[HSE06] RhTe2Br [C2/m]: theoretical band gap = 0.6 eV